1. Ta5Te4 in I4/m: MS1 (remark: doubtful: it includes the strain energy of another functional's geometry) heat of formation -0.17 eV atom⁻¹
2. palladium monotelluride in R3m, #160, (11-20) face, film 11.0 angstroms in thickness: vdW-DF-cx vacuum work function 4.86 eV
3. Mg4CuGa in I422, #97: PBEsol density of states within about 0.4 eV of the Fermi energy 0.374 states/eV per atom
4. Ca5Ge3 in I4/mcm, #140, v_Ca (q = 0) defect (5-fold site), 32-atom simulation cell, Ge-rich chemical potentials: PET-OMat-S (machine-learned potential) E_form 1.21 eV
5. TaMoO4 in I41md, #109, (100) face, film 6.9 angstroms in thickness: PBEsol specific surface energy 1.24 J/m^2
6. SrMg2In6 in Immm, #71: r²SCAN density of states within about 0.2 eV of the Fermi energy 0.325 states/eV per atom
7. RbCdInCl6 in P312, #149, (11-20) face, film 13.3 angstroms in thickness: HSE06 electron affinity 3.66 eV
8. CaNi4Ge6 in I-42m: r2SCAN+rVV10 mean atomic volume 15.5 Å3/atom
9. Cu4Al2InGaO8 in C2/m, #12: PBEsol longitudinal wave velocity of the polycrystalline aggregate 6.530 km/s, isotropic aggregate VS 3.287 km/s, Debye temperature from elastic wave velocities 492.3 K
10. MgMnAu2 in P4/mmm, #123, (110) face, film 4.5 angstroms in thickness: PBEsol+SOC magnetic moment 1.10 Bohr magnetons per atom
11. In7P3As4 in R3, #146, Sn_As defect (site 2 of 2), sublattice concentration 1/8: TM calculated gap between the highest occupied and lowest unoccupied levels 0.000 eV
12. Sc4ZrRu5 in P4/mmm, #123, (110) face, film 6.8 angstroms in thickness: HISS (remark: doubtful: it includes the strain energy of another functional's geometry) specific surface energy 2.42 J/m^2